Calculated properties

r²SCAN+rVV10 predicts that a B atom (bonded to 3 H, and to O of the surface) of intact adsorbed BH3 on (0001)-oriented crystalline SiO$_2$ (α-quartz) with 9.7 geminal surface hydroxyls per nm² (coverage = 0.70/nm2) has a minimum bond distance r$_{min}$(B–H) of 1.20 angstrom, a max. B-H bond distance of 1.22 angstrom, an adsorbate–surface B–O bond length of 1.63 angstrom and a height above the topmost non-hydrogen atom of the adsorbate-free surface of 1.3 angstrom.